We ran DFT (r2SCAN) on HfO$_2$ [P2$_1$/c] (baddeleyite structure, axes a < b < c, β = 100°, in shear on (101) along [010], other stresses relaxed) and found that its interatomic distance of the most elongated Hf-O neighbor pair at 15.8% applied shear strain is 2.601 Å, its interatomic distance of the most elongated Hf-O neighbor pair at 16.5% applied shear strain is 2.643 Å and its interatomic distance of the most elongated Hf-O neighbor pair at 17.5% applied shear strain is 2.713 Å.